Simulation summary

At the r²SCAN level, a (100)-oriented surface of magnesium gallium aluminum oxide MgGaAlO4 (P4_122, no. 91) shows an E_surf of 1.77 J m-2.
According to r²SCAN+rVV10, Rb2TeSeS (Cc, no. 9) has a net magnetic moment μ of 0.00 μ_B/atom.
At the r²SCAN+U level, V2AgKTe2O12 (Cc, no. 9) shows an enthalpy of formation of -1.62 eV per atom.
At the r²SCAN level, Ta3SiC (Cmcm, no. 63) shows a modulus of rigidity of 134 GPa and a Young's modulus E of 343 GPa.
According to r²SCAN+rVV10, a (001)-oriented surface of zinc indium tin arsenide ZnIn2SnAs4 (I-4, no. 82) (remark: may be polar) has an E_surf of 1.01 J m-2.
At the GGA-PBEsol level, lead metatantalate (PbTa2O6) (Pnma, no. 62) shows a crystal density of 9.23 g/cc and a decomposition energy (negative if stable) of 3 meV atom⁻¹.
According to r²SCAN, the aluminum molybdenum oxide AlMoO4 (C2/m, no. 12) has a modulus of rigidity of 147 GPa and a Young's modulus E of 370 GPa.
According to r²SCAN+U, 2H-YCuO2 (P63/mmc) has a bulk modulus B of 126 GPa.
At the r²SCAN level, the thallium barium oxide TlBaO3 (Imma, no. 74) shows a volume per atom of 15.8 A^3/atom.
At the r²SCAN level, the (0001) surface of ZrBeB (P63/mmc) shows an E_surf of 2.70 J m-2.
At the r²SCAN level, MoTaTiScC4 (P6_3mc, no. 186) shows a bulk modulus B of 276 GPa.
According to r²SCAN+rVV10, GaAsSe (R-3m, no. 166) has an enthalpy of formation of -0.43 eV per atom.